Simulation summary

amorphous In-Ga oxide (In:Ga = 1:1), O atom (bonded to 2 In and 2 Ga; 3.28 Å from the defect) at interstitial H (charge -1; as a hydroxyl; nearest metals Ga at 2.3 Å, Ga at 2.6 Å, In at 2.6 Å, In at 2.9 Å and Ga at 3.1 Å) by r²SCAN (remark: such values missed their lab check; a learned potential made the glass; metals trap two of the electrons, and in HSE06 such forms are almost never as stable as charge +1; includes a lasting rearrangement of the glass) -> NQCC C_Q for ¹⁷O -3.26 MHz, quadrupolar asymmetry 0.41
non-crystalline In-Zn oxide of metal composition In:Zn = 5:1, O atom (bonded to 4 In; 2.39 Å from the defect) at an O vacancy with one H 2.3 Å away (charge -1; as H on metal; the missing O was bonded to 1 In and 2 Zn; the metals nearest to the vacant site are Zn at 1.5 Å, Zn at 1.6 Å, In at 1.8 Å, In at 3.0 Å and In at 3.7 Å) by LAK on r2SCAN geometries (remark: such values missed their lab check; a learned potential made the glass; it may ionize in a larger cell; metals trap two of the electrons, and in HSE06 such forms are almost never as stable as charge +1) -> NQCC C_Q for ¹⁷O 2.85 MHz